Calculated properties

compound	space group	system	functional	net magnetic moment μ [μ_B/atom]
FeCu3C6N6	P-31m, no. 162	-0.5% (11-20) biaxial strain	HSE	0.06
Cr4Co2CAs	P-3m1, no. 164	fixed Cr4Zn2CAs cell	DFT-LDA	0.00